Calculated properties

Within HSE12s, a slab cut parallel to the (010) plane of InAuZrTe3 (~8 Å thick, indexed on the ordered crystal's axes, outermost In replaced by Ag) is found to have a near-Fermi-level density of states (DOS, window half-width ≈ 0.2 eV) of 0.118 states/eV per atom.
Within hybrid DFT (HSE06), the (100) face of tetragonal SrHfPt (space group No. 129) (4.7 Å slab) is found to have a near-Fermi-level density of states (DOS, window half-width ≈ 0.2 eV) of 0.509 states/eV per atom.
The (110) face of tetragonal Sr4ZnIn3 (space group No. 123) (5.6 Å slab) was studied in hybrid DFT (HSE06) (remark: doubtful), where its near-Fermi-level density of states (DOS, window half-width ≈ 0.2 eV) equals 0.606 states/eV per atom.
Within vdW-DF3-opt1, a sheet of Na2TcI6 (space group R-3) (2 layers) is found to have a near-Fermi-level density of states (DOS, window half-width ≈ 0.2 eV) of 1.066 states/eV per atom.
The (10-10) face of trigonal Pd3AgCu2 (space group No. 164) (4.7 Å slab) was studied in r2SCAN+SOC, where its near-Fermi-level density of states (DOS, window half-width ≈ 0.2 eV) equals 0.663 states/eV per atom.
Within r2SCAN+rVV10, tetragonal Nb4VMn5 (space group No. 123) is found to have a near-Fermi-level density of states (DOS, window half-width ≈ 0.2 eV) of 0.281 states/eV per atom.
Within DFT (r2SCAN), the (100) face of monoclinic Pd8Cu2In (space group No. 12) (6.6 Å slab) is found to have a near-Fermi-level density of states (DOS, window half-width ≈ 0.2 eV) of 0.841 states/eV per atom.
hexagonal YPd2Sn (space group No. 194) was studied in DFT-PBEsol, where its near-Fermi-level density of states (DOS, window half-width ≈ 0.2 eV) equals 0.488 states/eV per atom, its G_VRH equals 46.97 GPa, its Hill-averaged Young's modulus equals 124.7 GPa, its elastic constant C11 equals 203.8 GPa, its elastic constant C12 equals 98.93 GPa and its elastic constant C13 equals 78.63 GPa.
A (001) film of VCuAl (about 8 Å thick) was studied in DFT (r2SCAN), where its near-Fermi-level density of states (DOS, window half-width ≈ 0.2 eV) equals 0.559 states/eV per atom.
The (100) surface of NbMoGe4 (space group C2/m) (12.5 Å film) was studied in DFT-PBEsol, where its near-Fermi-level density of states (DOS, window half-width ≈ 0.2 eV) equals 0.604 states/eV per atom.
The (001) face of TiNiSi-type YPdAl (7.7 Å slab) was studied in MS1, where its near-Fermi-level density of states (DOS, window half-width ≈ 0.2 eV) equals 0.761 states/eV per atom.
A (110) film of PdAl (about 10 Å thick, with In for the outermost Al) was studied in rMS-RPBEl (remark: doubtful), where its near-Fermi-level density of states (DOS, window half-width ≈ 0.2 eV) equals 0.426 states/eV per atom.
The (100) surface of D022 NbAl3 (space group I4/mmm) (9.6 Å film) was studied in DFT (r2SCAN), where its near-Fermi-level density of states (DOS, window half-width ≈ 0.2 eV) equals 0.410 states/eV per atom.
The (110) surface of LiCu2Si (space group Fm-3m) (8.0 Å film) was studied in HSE12s, where its near-Fermi-level density of states (DOS, window half-width ≈ 0.2 eV) equals 0.261 states/eV per atom.
The (11-20) face of rhombohedral ZnInF6 (space group No. 148) (5.3 Å slab) was studied in DFT-PBEsol, where its near-Fermi-level density of states (DOS, window half-width ≈ 0.2 eV) equals 1.149 states/eV per atom.
Within DFT (r2SCAN), the (110) face of cubic TiTcCoSn (space group No. 216) (6.5 Å slab) is found to have a near-Fermi-level density of states (DOS, window half-width ≈ 0.2 eV) of 0.874 states/eV per atom.